[DFT-r2SCAN] Hg2Zn5S4Se3 [R3m]: lowest ω_opt(Γ) (< 0 if imaginary) = 17.54 1/cm